DFT results

## TaTi₂(10-11) surface in P6/mmm, #191, 6.8 Å thick film
r2SCAN results
remark: doubtful: the cells may differ in a second way, such as a distortion that only some of them made, so their differences needn't come from the stated change
shortest nearest-neighbor distance: 2.622 Å

## La₆PtSe₅ in C2/m, #12
r2SCAN results
shortest nearest-neighbor distance: 2.972 Å

## Ag2Zn3Ga2 in C2/m
r2SCAN results
shortest nearest-neighbor distance: 2.656 Å

## Pb₆S₅ in C2/m, #12
PBEsol results
shortest nearest-neighbor distance: 2.905 Å

## monoclinic HO₂Tb
PBEsol results
shortest nearest-neighbor distance: 0.979 Å

## MgS₄Zn₃ in Cm, #8
HSE06 results
shortest nearest-neighbor distance: 2.338 Å

## O₆SrW₂ in C2/m, #12
HSE06 results
shortest nearest-neighbor distance: 1.869 Å

## TaPt3Ni in C2/c
r2SCAN results
shortest nearest-neighbor distance: 2.704 Å